{"compound": "ZrSn2S4Se2", "space_group": "P3m1", "system": "at p = 4 GPa", "method": "HSE06+D3(BJ)", "calculated band-gap energy [eV]": 0.82}
{"compound": "Rb3Li2I5", "space_group": "Immm", "method": "HISS", "calculated band-gap energy [eV]": 4.90}
{"compound": "CsLi2TeBr", "space_group": "I4mm", "system": "on the lattice of CsLi2TeCl", "method": "HSE06", "calculated band-gap energy [eV]": 3.53}
{"compound": "Ta5Pt", "space_group": "C2/m", "system": "+1.5% biaxial strain parallel to (100)", "method": "r²SCAN+D3(BJ)", "calculated band-gap energy [eV]": 0.00}
{"compound": "Lu3ScS4F4", "space_group": "I4mm", "method": "MVS", "calculated band-gap energy [eV]": 1.63}
{"compound": "MgCd2F6", "space_group": "P-31m", "method": "PBEsol", "calculated band-gap energy [eV]": 3.55}
{"compound": "Ga2NAs", "space_group": "P-4m2", "method": "HSE06", "calculated band-gap energy [eV]": 0.64}
{"compound": "Ba2Br5", "space_group": "Ibam", "system": "-0.75% biaxial strain parallel to (001)", "method": "HSE06", "calculated band-gap energy [eV]": 0.00}